{"formula": "a-InGaZnO4 at a low density of 5.24 g/cm³", "case": "Zn atom (bonded to 4 O; 3.62 Å from the defect) at an O vacancy holding one H (charge -1; as H on metal; the missing O was bonded to 2 Ga and 1 Zn; nearest metals Ga at 1.8 Å, Zn at 2.0 Å, Ga at 2.8 Å, Zn at 3.1 Å and Zn at 3.6 Å)", "xc": "r2SCAN meta-GGA", "remark": "not checked against measurements; a learned potential made the glass; it may ionize in a larger cell; metals trap two of the electrons, and in HSE06 such forms are almost never as stable as charge +1; without the cell's charged background, about 0.2 eV higher per unit of positive charge; with the core hole its sign may differ", "initial-state ΔBE(Zn 1s) vs. the Zn mean in the defect-free film [eV]": -0.87, "defect-induced initial-state shift in the Zn 1s binding energy of the same atom [eV]": 0.00}